Calculated properties

formula & space group & system & functional & remark & result \\
\hline
Mo2N(001) slab (β phase, Mo/N termination) with CHNH adsorbed & - & - & rev-vdW-DF2 & - & shortest bond from adsorbate C to surface Mo 2.15 Å; shortest bond from adsorbate N to surface Mo 2.16 Å; C-H bond length within the adsorbate 1.11 Å; C-N bond length within the adsorbate 1.43 Å; N-H bond length within the adsorbate 1.03 Å \\
free-standing HfO2 slab (parent phase: polar orthorhombic Pca21, orientation: (111), cation layers: 5) & - & polar axis along c, 1×2 cell, F⁻ adsorption on the positive face and F-for-O substitution on the negative face, 1 of each per 90 Å² cell & r2SCAN+rVV10 & not checked against measurements & mean bond length of F bound to 2 cations (at the polarization's negative face) 2.16 Å; mean Bader charge of F bound to 2 cations (at the polarization's negative face) -0.78 e; mean bond length of O bound to 2 cations (at the polarization's negative face) 1.99 Å; mean Bader charge of O bound to 2 cations (at the polarization's negative face) -1.26 e; mean bond length of O bound to 3 cations (at the polarization's negative face) 2.13 Å; mean Bader charge of O bound to 3 cations (at the polarization's negative face) -1.33 e \\
D022 Al3Ta & I4/mmm & D022 structure & PBEsol + Boltzmann transport & the same calculation in r2SCAN missed its lab check & phonon-limited resistivity at 373 K (along a) 29.7 μΩ cm; phonon-limited resistivity at 373 K (along c) 27.8 μΩ cm; phonon-limited resistivity at 373 K (averaged over directions) 29.0 μΩ cm \\
gaseous WF(NH2)⁺ & - & quartet, cation of: amidofluorotungsten & ωB97X-D3(BJ) & - & W-F distance 1.812 Å; W-N distance 1.868 Å; F-W-N angle 137 degrees \\
F on O's site in amorphous In-Zn oxide (In:Zn = 1:1) & - & at an O site originally bonded to Zn at 1.87 Å, Zn at 1.95 Å, In at 2.03 Å, Fermi level at the conduction band minimum, against ½F2 and ½O2 & HSE06 & a learned potential made the glass; not checked against measurements; one site in one model & formation energy (charge +1) -1.31 eV; formation energy (charge -1) -0.41 eV \\
alpha-GaN & - & V_N-Li_Ga complex, μ_tot(q = +1) = 0 μB, μ_tot(q = 0) = 1 μB & r2SCAN & one charge is never the lowest (negative U); such values missed their lab check & relaxation energy (charge +1, from the geometry of charge 0) 0.81 eV; Huang Rhys factor (charge +1, from the geometry of charge 0) 37; effective phonon energy (charge +1, along the +1/0 configuration coordinate) 19 meV; relaxation energy (charge 0, from the geometry of charge +1) 0.97 eV; Huang Rhys factor (charge 0, from the geometry of charge +1) 41; effective phonon energy (charge 0, along the +1/0 configuration coordinate) 21 meV \\
Ru(0001)-(2×2) with 0.25 ML of O in hcp sites & - & surface Ru atom (bonded to 9 Ru, and to S of the adsorbate; 1.1 Å below the adsorbate-free surface's top heavy atom) beside intact adsorbed BuSH, at a coverage of 0.99/nm² & RPBE ΔSCF on r2SCAN+rVV10 geometries & its lab check passed, but had no case like this & core-level Ru 3d5/2 binding energy (from the Fermi level, calibrated to one measured line) 279.68 eV; core-level Ru 3d5/2 binding-energy shift (relative to the substrate's own line) -0.32 eV \\
fcc Cu Σ5(210)[001] symmetric tilt grain boundary with substitutional Ge & - & GB doped with 1 Ge per 0.14 nm², tension along z (GB normal) at 0 K, εxx = εyy = 0, 30-site bicrystal, min. width 3.6 Å, inter-GB distance 12 Å, εzz referred to the undoped bicrystal length, σzz > 0 for tension & RPBE & not fully relaxed & normal stress (at 13.5% strain) 7.3 GPa; normal stress (at 15% strain) 6.9 GPa \\
substitutional nitrogen impurity (N_O) in amorphous InGaZnO4 prepared by melt quenching at 270 K/ps & - & O site originally coordinated by Ga (1.82 Å) and two In (2.13 and 2.18 Å) & DD-PBE0 & a learned potential made the glass; not checked against measurements, and a related check on crystals missed; a single hole may be bound too weakly; one site in one model & effective correlation energy U 0.61 eV \\
free pair of neutral nickel and gallium atoms & - & lowest electronic state obtained, classical binary collision, repulsive part of the potential only, energy in the centre-of-mass frame & scalar-relativistic LDA & not checked against measurements & momentum-transfer cross section (at 100 eV) 3.49 Å²; momentum-transfer cross section (at 300 eV) 2.22 Å²; momentum-transfer cross section (at 1000 eV) 1.18 Å²; momentum-transfer cross section (at 3000 eV) 0.601 Å² \\
Cl atom elimination from ZrClBr3 upon gas-phase electron capture to leave the ZrBr3⁻ anion & - & - & CCSD(T)//ωB97X-D3(BJ) & not checked against measurements; a ground state's spin is unsure & thermochemical threshold energy at 0 K 3.39 eV \\
cobalt film strained to the in-plane lattice constant of bare cubic TaN(100) & - & overlayer coverage Θ = 1 monolayer & r2SCAN+rVV10 & depends on the slab's thickness, as the crystal is unstable; includes a change of the substrate itself; a soft, vacancy-free slab, unlike the real crystal; the slab's layers can slide, which moves energies by 0.2 eV & work function 4.49 eV; shortest distance from the first layer to substrate N 2.00 Å; Bader charge per atom of the first layer -0.07 e; magnitude of the top layer's Hirshfeld spin moment per atom 1.56 μB; top layer's d-band centre relative to the Fermi level -1.25 eV \\
aqueous-phase reaction between NH3 and Si(OH)(NH2)2(NHSiH3) forming SiH3(NH2) and Si(OH)(NH2)3 & - & purely implicit solvation in pure water, undissociated molecules at 1 M & r2SCAN-D4/SMD//B3LYP-D4 & checked against only a few measurements & Gibbs energy of reaction at 25 °C 10.9 kJ/mol \\
dried amorphous SiO2, with strained, exposed Si and 1.4 free OH per nm² & - & C atom (bonded to H and 2 C; one of 5 alike) of intact adsorbed aniline, coverage 0.69 per nm² & PBEsol ΔSCF on r2SCAN+rVV10 geometries & not checked against measurements; one small patch, and a learned potential made the glass; the surface is metastable, as it has a lower form & core-level C 1s binding-energy shift (relative to C bonded to H and 2 C in gaseous aniline, 1.39 and 1.40 Å from its heavy neighbours) 0.74 eV \\
fluorinated wurtzite ZnO(10-10), with 11.9 F per nm² & - & reaction Zn(dmae)2* → Zn vacancy + Zn(dmae)2(g) (dmae = 2-dimethylaminoethoxide) at a top Zn atom (originally bonded to 4 F and 1 O), 1.34 nm² cell & r2SCAN+rVV10 & not checked against measurements; the surface is metastable, as it has a lower form & desorption energy of the etch product 3.66 eV \\
bare C54-TiSi2(001) & - & surface Ti atom (bonded to H and 8 Si, and to C of the adsorbate; level with the adsorbate-free surface's top heavy atom) beside reacted Ta(NMe2)5 (split into C8H24N4Ta (on Si and Ti) and C2H6N (on Ti)), coverage 0.64 per nm² & r2SCAN ΔSCF on r2SCAN+rVV10 geometries & its lab check passed, but had no case like this; the thin slab distorts; the surface is metastable, as it has a lower form; its calibration, in a metal, may not carry over; other products may be lower & core-level Ti 2p3/2 binding energy (from the Fermi level, calibrated to one measured line) 453.76 eV \\